Computed values

crystal  symmetry  method  result
ZnBe4S5  R3m  DFT-HSE06  calculated band gap 3.45 eV
Sr₅Cr₅O₁₄  No. 166  r2SCAN+U  largest atomic moment 2.30 μB; magnetisation 0.00 T; size of the spin polarisation at Fermi level 99 %; lead of parallel spins over the best other order -68 meV per magnetic atom
Li₃Mg₄Al₃O₁₀  No. 12  DFT-r2SCAN  energy of formation -2.96 eV per atom
BaYO(BO₃)  No. 174  DD-r2SCANH with spin-orbit coupling  calculated band gap 6.87 eV